tetragonal ZnGa2GeN4 in I-4, temperature: 300; Boltzmann equation in PET-MAD, on a structure that the potential relaxed and DFT didn't; wave-like tunneling fraction of κL at 300 K from the Boltzmann transport equation with a machine learning potential 0.20 %; 4ph share of the total scattering rate of heat-carrying phonons at 300 K (phonon BTE with an ML potential) 3.6 %; cutoff MFP giving half of the total lattice thermal conductivity at 300 K by the BTE with a machine-learned force field 297.6 nm; lattice contribution to the a-axis thermal conductivity at 300 K (MLFF + BTE) 86.51 W/(m K); lattice contribution to the thermal conductivity along b at 300 K (Boltzmann transport, ML interatomic potential) 86.51 W/(m K); c-axis lattice thermal conductivity at 300 K from the Boltzmann transport equation with a machine-learned potential 83.29 W/(m K)
Rb2PbCdBr4Cl2 in P21/c; r2SCAN+rVV10; theoretical bandgap 2.93 eV